TM predicts that MoGaSb (I4mm) has a density of electronic states g(E) within roughly 0.2 eV on either side of the Fermi level of 0.158 states/eV per atom and a mean magnitude of the group velocity on the Fermi surface of 3.403 10⁵ m/s. r²SCAN predicts that BaAuSn$_2$Ge (I4mm) has a density ρ of 8.102 g cm⁻³, an avg. NN distance r$_{NN}$ of 2.879 Å, a unit cell dimension a of 4.917 Å, a unit cell dimension c of 10.92 Å, a mean interatomic distance between tin and its 4 nearest neighbouring atoms of 2.850 Å and a mean interatomic distance between germanium and its 4 nearest neighbouring atoms of 2.820 Å.